{"formula": "Mg2SSe", "sg": "R-3m", "case": "(11-20) surface, 5.6 Å film", "xc": "r²SCAN", "remark": "doubtful: it includes the strain energy of another functional's geometry", "surface energy [J/m²]": 1.0}
{"formula": "ZnPbCl6", "case": "sheet", "xc": "LDA", "calculated band gap [eV]": 1.5}
{"formula": "MoTi", "sg": "Pm-3m, No. 221", "case": "(110) facet, 11.1 Å thin film", "xc": "PBEsol", "DOS within ~0.2 eV of E_F [states/eV per atom]": 1.358}
{"formula": "Zn2SSe", "sg": "R3m, No. 160", "case": "(11-20) facet, 7.8 Å thin film", "xc": "PBEsol", "ionization potential (IP) [eV]": 5.9}
{"formula": "VCoNiSi3", "sg": "R3m", "case": "neutral Si-on-Co antisite (next to 7 Si and 1 V), 36-atom cell", "xc": "r²SCAN", "DOS within ~0.4 eV of E_F [states/eV per atom]": 0.475}
{"formula": "GaAl5P2Sb4", "sg": "Cm", "case": "neutral Ga interstitial, 36-atom cell, from the pure elements", "xc": "PBE", "remark": "doubtful: it includes the strain energy of another functional's geometry", "E_f [eV]": 1.6}
{"formula": "ZrTiH2", "sg": "Pmmm, No. 47", "case": "neutral zirconium on the titanium site, 32-atom supercell, referenced to the pure elements", "xc": "r2SCAN+D3(BJ)", "E_f [eV]": -0.1}
{"formula": "CuAu-ordered AlInAs2", "sg": "P-4m2, No. 115", "xc": "PET-MAD-S 1.6 (machine-learned potential)", "θ_D^el [K]": 288.6}
{"formula": "wolframite-type MnMoO4", "case": "(001) facet, 9.9 Å thin film", "xc": "LDA+U", "remark": "not the ground state; doubtful: it includes the strain energy of another functional's geometry", "surface energy [J/m²]": 1.3}
{"formula": "GeSi3", "sg": "R-3, No. 148", "case": "substitutional arsenic impurity at the germanium site, 1-in-8 replacement", "xc": "TPSS", "DOS within ~0.4 eV of E_F [states/eV per atom]": 0.179}
{"formula": "Ca2CuO2Cl2", "sg": "I4/mmm, No. 139", "case": "(100) facet, 3.8 Å thin film", "xc": "AM05", "DOS within ~0.2 eV of E_F [states/eV per atom]": 0.180}
{"formula": "GaSb", "sg": "I-4m2, No. 119", "xc": "PBE", "lattice parameter a [angstrom]": 5.538, "unit cell dimension c [angstrom]": 3.132, "crystallographic density D_x [g/cm3]": 6.620, "average nearest-neighbour interatomic distance [angstrom]": 2.878, "minimum nearest-neighbour distance [angstrom]": 2.878, "lab value": "GaSb (F-43m): density 5.619 g/cm³ (single crystal, 293 K)"}
{"formula": "Cs3RbO2", "sg": "R-3m, No. 166", "xc": "rVV10", "remark": "doubtful: it includes the strain energy of another functional's geometry", "ΔE_f [eV atom⁻¹]": -1.2}
{"formula": "cubic SrTiO3", "xc": "LDA", "lattice parameter a [angstrom]": 3.855, "lab value": "a = 3.905 Å (cubic perovskite, bulk)"}
{"formula": "Ga6PAs5", "sg": "Cm, No. 8", "case": "(010) facet, 12.1 Å thin film", "xc": "LDA", "conduction band minimum below the vacuum level [eV]": 4.1}
{"formula": "Rh2Co4Ni", "sg": "Imm2, No. 44", "case": "(100) facet, 6.5 Å thin film", "xc": "PBE", "average nearest-neighbour interatomic distance [angstrom]": 2.435, "vertical distance between the film's topmost and bottommost nuclei [angstrom]": 5.190, "minimum nearest-neighbour distance [angstrom]": 2.336}
{"formula": "Mn3Cu3Sn2", "sg": "Amm2, No. 38", "xc": "MACE-MPA-0 (machine-learned potential)", "bulk modulus [GPa]": 75}
{"formula": "Hf5C4N", "sg": "R-3m", "case": "neutral O interstitial, 30-atom cell", "xc": "LDA", "DOS within ~0.4 eV of E_F [states/eV per atom]": 0.169}
{"formula": "Ag", "case": "(111) facet, 9.4 Å thin film", "xc": "rev-vdW-DF2", "workfunction [eV]": 4.8, "lab value": "work function 4.5 eV (single crystal, (111) face, 298 K, UPS secondary electron cutoff)"}
{"formula": "beta-Pt2Si", "case": "(10-10) facet, 16.9 Å thin film", "xc": "PBEsol", "workfunction [eV]": 5.2, "lab value": "Pt2Si (I4/mmm): work function 5.6 eV (approximate mid-value of reported values)"}
{"formula": "AuAg3", "case": "(0001) film, thickness ~7 Å, In replacing the outermost Ag atoms", "xc": "PBEsol", "workfunction [eV]": 4.1}
{"formula": "MnSi2", "sg": "I4/mcm, No. 140", "case": "(101) facet, 3.6 Å thin film", "xc": "MACE-MPA-0 (machine-learned potential)", "surface energy [J/m²]": 1.2}
{"formula": "A15 Mo3Os", "sg": "Pm-3n, No. 223", "xc": "r²SCAN", "lattice parameter a [angstrom]": 4.969, "lab value": "a = 4.969 Å (A15)"}
{"formula": "LaSbO4", "sg": "Pbcn", "case": "(010) surface, 19.4 Å film", "xc": "PBEsol", "ionization potential (IP) [eV]": 5.3}